Calculated properties

Formula & Symmetry & Case & Theory & Remark & Result \\
\hline
Mg2PN3 & Cmc21 & +1.2% biaxial strain in the (100) plane & PBEsol & - & harmonic average of the effective mass of holes over crystal directions 1.173 m_e; strain energy per atom 2.611 meV per atom; avg. in-plane stress (+ = tension) 3.374 GPa \\
beta-Mg$_2$V$_2$O$_7$ & - & +0.5% uniaxial strain along [010] & r²SCAN+rVV10 & doubtful & harmonic average of the effective mass of holes over crystal directions 2.486 m_e \\
Ne & No. 229 & - & rVV10 & doubtful: two programs disagree under rVV10 & harmonic average of the effective mass of holes over crystal directions 5.092 m_e \\
Y$_2$CuAgSe$_4$ & No. 12 & C2/m order with 100% unlike pairs & optB88-vdW & - & harmonic average of the effective mass of holes over crystal directions 0.398 m_e \\
KInBiH & No. 156 & - & LDA & doubtful: the gap is so narrow that the bands may be inverted & harmonic average of the effective mass of holes over crystal directions 0.091 m_e \\
C16H10ZnN4O2 & P-1 & - & N12 & - & harmonic average of the effective mass of holes over crystal directions 2.876 m_e \\
Mg$_3$Al$_2$SiO$_8$ & No. 8 & +0.5% biaxial strain in the (010) plane & HLE16 & - & harmonic average of the effective mass of holes over crystal directions 3.618 m_e \\
SnGe$_3$Se$_2$Te$_2$ & No. 160 & -0.75% uniaxial strain along [1-100] & rev-vdW-DF2 & doubtful & harmonic average of the effective mass of holes over crystal directions 0.190 m_e \\